Simulation summary

* tetragonal FeNi2 in #139: MEAM (force field) bulk modulus B_0 178 GPa